DFT results

With DFT (r2SCAN), we obtain for Cl at an interstitial site in amorphous In-Ga-Zn oxide (In:Ga:Zn = 3:2:1 at. ratio) (at a site where it relaxes in charge state -1 to a chloride ion with Cl–In bond lengths of 2.48, 2.60 and 2.77 Å, Fermi level at the CBM, relative to ½Cl2) (remark: a learned potential made the glass; not checked against measurements; one site in one model) an E_form, charge state -1 of -0.62 eV.
Calculations on interstitial carbon close to the interface of Al2O3 with the (0001) face of 4H-SiC (3.1 Å into the amorphous Al2O3 from interface 1, the Si face, (0001), of 4H-SiC against Al2O3, bonded to 1 Al + 2 O at charge +2, bonded to 4 Al at charge -4, Fermi level at the VBM of 4H-SiC, against graphite) with DFT (r2SCAN) (remark: one site in one model; includes a wider rearrangement of the stack; the defect moves or rebonds away from this site; its depth differs with its charge; not checked against measurements) yield an E_form(q = -3) of 7.80 eV.
With rev-vdW-DF2, we obtain for atomic Al adsorbed on Al-terminated γ-TiAl(110) precovered with 15.3 Al per nm² (slab area 1.37 × 10⁻¹⁴ cm² per cell) (remark: this method missed its lab check on clean surfaces) a formation energy with solid elemental Al as reference of -0.07 eV and an E_ads − E_ads(clean surface), positive if weaker of -0.30 eV.
Calculations on CHOH adsorbed on F-precovered Rh(111) with 9.9 F atoms per nm² (slab area 1.01 × 10⁻¹⁴ cm² per cell) with rev-vdW-DF2 (remark: this method missed its lab check on clean surfaces) yield a formation energy relative to CH4(g), H2O(g) and H2(g) of 0.65 eV and an E_ads − E_ads(clean surface), positive if weaker of -0.56 eV.
Calculations on a Ga-site vacancy close to the interface of SiO2 on the polar GaN faces (GaN/SiO2, Ga-polar (0001) GaN at interface 1, 3.3 Å into GaN, 4×N coordination, EF at VBM of GaN, against α-Ga) with HISS (remark: one site in one model; a hybrid's energy for a metal is a doubtful reference; not checked against measurements) yield an E_form(q = 0) of 7.47 eV and an E_form(q = -1) of 8.98 eV.
Calculations on AlH(CH3) adsorbed on the N(CH3)2-precovered Al-terminated Al3Ta(110) surface (3.6 N(CH3)2/nm²) (slab area 1.4 × 10⁻¹⁴ cm² per cell) with rev-vdW-DF2 (remark: this method missed its lab check on clean surfaces; an adsorbed state may be short-lived) yield a formation energy relative to Al(s) and CH4(g) of -0.27 eV and an E_ads − E_ads(clean surface), positive if weaker of -0.31 eV.
With HISS, we obtain for interstitial Cl in amorphous In-Ga-Zn oxide (In:Ga:Zn = 1:1:4) (at a site where it rests at charge -1 as a chloride ion, with Cl bonded to Zn at 2.32 Å, Zn at 2.67 Å, Fermi level at the conduction band minimum, against ½Cl2) (remark: a learned potential made the glass; not checked against measurements; one site in one model) an E_form, charge state -1 of -1.92 eV.
Calculations on an N vacancy near the interface of SiO2 on Si3N4 (model 2) (4.9 Å into the a-Si3N4 layer from interface 2, bonded to 3 Si, EF at EV(a-Si3N4), reference: N2 molecules) with DFT (r2SCAN) (remark: one site in one model; its rebonding leaves an atom further out short of a bond; not checked against measurements) yield an E_form(q = +3) of 0.53 eV.